First-principles data

Q: What does DFT (r2SCAN) give for Ba2BiNbO6 in C2/m?
A: The atomic volume is 15.8 Å³/atom.

Q: What does PET-OMat-S (machine-learned potential) give for TaNbRu₄Rh₂ in P4/mmm, tetragonal?
A: The lowest zone-centre optic mode frequency (negative when imaginary) is 104.9 cm-1.

Task: estimate the mBEEF result for Sr₂Au₂ZnSi₅ in Amm2, orthorhombic (uniaxial ε_[100] = +1%, ε_⊥ = 0).
Answer: density of states within about 0.2 eV of the Fermi energy 0.360 states/eV per atom, strain energy per atom 0.659 meV atom⁻¹ and longitudinal stress in uniaxial tension (+) or compression (−) 1.028 GPa

Task: estimate the DFT (r2SCAN) result for Ba₂Sr₂In₃GaAl₄ in I4mm, tetragonal.
Answer: atomic volume 29.2 Å³/atom

Task: estimate the DD-r2SCANH result for Sc₂Ga₃N₅ in Imm2, orthorhombic (in the unit cell of Sc₂Al₃N₅).
Answer: theoretical smallest direct gap 4.145 eV

Q: What does PET-MAD-S 1.6 (machine-learned potential) give for TaV₂Mo₃ in Cmmm, orthorhombic?
A: The bulk modulus is 173 GPa.

Q: What does r2SCAN+D3(BJ)-ATM give for GaMoO₄F in P4/nmm, tetragonal?
A: The directional harmonic mean hole mass ⟨1/m_h*⟩⁻¹ is 2.291 m0.

Task: estimate the HSE06+D3(BJ) result for 3R-niobium disulfide ([11-20]–[1-100] shear strain: +1.5%).
Answer: density of states within about 0.2 eV of the Fermi energy 0.698 states/eV per atom, average band velocity magnitude at E_F 3.000 10⁵ m/s, strain energy per atom 0.855 meV atom⁻¹ and tangential stress 1.038 GPa